Calculated properties

According to r2SCAN+rVV10, Pca2₁ ZrO2 with 6.25% Ti on the cation sites (uniform cation-plane-crossing switching path through Pbcm (oxygen crosses), (111) film, ε_biax = +1%, one quasirandom Zr30Ti2O64 cell) (remark: this method missed its lab check; real films switch at far lower fields) has an E_c,int from the path's maximum slope, forward direction of 12.8 MV/cm and a backward-switching intrinsic E_c, from the steepest gradient of the energy–polarization path of 13.5 MV/cm.
According to DFT (PBEsol), polar orthorhombic Hf0.5Zr0.5O2 (S.G. 29, Pca21), 3.12% O site vacancies, uncompensated (zero stress, single Hf16Zr16O62 SQS, homogeneous polarization switching via the tetragonal phase) (remark: the same calculation in r2SCAN+rVV10 missed its lab check; real films switch at far lower fields) has an E_c,int from the path's maximum slope, forward direction of 14.8 MV/cm and a backward-switching intrinsic E_c, from the steepest gradient of the energy–polarization path of 14.7 MV/cm.
According to DFT (PBEsol), the polar Pca2₁ phase of ZrO2 with 6.25 cat.% Sb and compensating vacancies on 1.56% of O sites (zero stress, single Zr30Sb2O63 SQS, homogeneous polarization switching via the tetragonal phase) (remark: the same calculation in r2SCAN+rVV10 missed its lab check; real films switch at far lower fields) has an E_c,int from the path's maximum slope, forward direction of 13.5 MV/cm and a backward-switching intrinsic E_c, from the steepest gradient of the energy–polarization path of 5.4 MV/cm.
At the DFT (PBEsol) level, polar orthorhombic (Pca21) ZrO2 with 12.5% Ce on the cation sites, the dopants filling adjacent cation planes in turn, normal to the b axis (zero stress, Zr28Ce4O64 supercell, homogeneous switching via Pbcm with O atoms crossing the cation planes) (remark: the same calculation in r2SCAN+rVV10 missed its lab check; real films switch at far lower fields) shows an E_c,int from the path's maximum slope, forward direction of 13.2 MV/cm and a backward-switching intrinsic E_c, from the steepest gradient of the energy–polarization path of 13.3 MV/cm.
At the DFT (PBEsol) level, polar orthorhombic (Pca21) HfO2 with Y on 12.5% of the cation sites and Nb on 12.5% of the cation sites (stress-free, one quasi-random Hf24Y4Nb4O64 cell, uniform polarization reversal with oxygen crossing the cation planes, through Pbcm) (remark: the same calculation in r2SCAN+rVV10 missed its lab check; real films switch at far lower fields) shows an E_c,int from the path's maximum slope, forward direction of 16.9 MV/cm and a backward-switching intrinsic E_c, from the steepest gradient of the energy–polarization path of 17.5 MV/cm.
At the r2SCAN+rVV10 level, wurtzite GaN with Er on 25% of the cation sites (stress-free, one quasi-random Ga36Er12N48 cell, uniform polarization reversal through the layered hexagonal structure) (remark: this method missed its lab check; real films switch at far lower fields) shows an E_c,int from the path's maximum slope, forward direction of 28.2 MV/cm and a backward-switching intrinsic E_c, from the steepest gradient of the energy–polarization path of 26.6 MV/cm.
According to DFT-LDA, Pca2₁ ZrO2 with 3.12% Ge on the cation sites (zero stress, single Zr31GeO64 SQS, homogeneous polarization switching via the tetragonal phase) (remark: the same calculation in r2SCAN+rVV10 missed its lab check; real films switch at far lower fields) has an E_c,int from the path's maximum slope, forward direction of 10.1 MV/cm and a backward-switching intrinsic E_c, from the steepest gradient of the energy–polarization path of 10.0 MV/cm.
According to DFT (r2SCAN), polar orthorhombic (Pca21) HfO2 with 6.25% Si on the cation sites, the dopants filling adjacent cation planes in turn, normal to the b axis (zero stress, Hf30Si2O64 supercell, homogeneous switching via Pbcm with O atoms crossing the cation planes) (remark: the same calculation in r2SCAN+rVV10 missed its lab check; real films switch at far lower fields) has an E_c,int from the path's maximum slope, forward direction of 50.0 MV/cm and a backward-switching intrinsic E_c, from the steepest gradient of the energy–polarization path of 19.5 MV/cm.
According to DFT (PBEsol), polar orthorhombic (Pca21) HfO2 with Ti on 6.25% of the cation sites ((001) film at -3% biaxial strain, one quasi-random Hf30Ti2O64 cell, uniform polarization reversal with the polar and spacer layers swapping roles) (remark: the same calculation in r2SCAN+rVV10 missed its lab check; real films switch at far lower fields) has an E_c,int from the path's maximum slope, forward direction of 20.4 MV/cm and a backward-switching intrinsic E_c, from the steepest gradient of the energy–polarization path of 20.4 MV/cm.
According to r2SCAN+rVV10, wurtzite GaN with Sc on 16.7% of the cation sites, with the dopants filling whole columns along c (stress-free, Ga40Sc8N48 cell, uniform polarization reversal through the layered hexagonal structure) (remark: this method missed its lab check; real films switch at far lower fields) has an E_c,int from the path's maximum slope, forward direction of 33.8 MV/cm and a backward-switching intrinsic E_c, from the steepest gradient of the energy–polarization path of 33.9 MV/cm.
At the DFT (r2SCAN) level, wurtzite GaN with Sc on 41.7% of the cation sites, with the dopants confined to every second basal plane (stress-free, Ga28Sc20N48 cell, uniform polarization reversal through the layered hexagonal structure) (remark: the same calculation in r2SCAN+rVV10 missed its lab check; real films switch at far lower fields) shows an E_c,int from the path's maximum slope, forward direction of 20.1 MV/cm and a backward-switching intrinsic E_c, from the steepest gradient of the energy–polarization path of 20.2 MV/cm.
According to DFT (r2SCAN), Al,Ga-codoped polar orthorhombic (Pca2_1) ZrO2 with Al on 3.12% and Ga on 3.12% of the cation sites and compensating vacancies on 1.56% of the O sites (cell relaxed to zero stress, single Zr30AlGaO63 SQS, all units switched together through Pbcm, oxygen penetrating the cation planes) (remark: the same calculation in r2SCAN+rVV10 missed its lab check; real films switch at far lower fields) has an E_c,int from the path's maximum slope, forward direction of 15.7 MV/cm and a backward-switching intrinsic E_c, from the steepest gradient of the energy–polarization path of 12.9 MV/cm.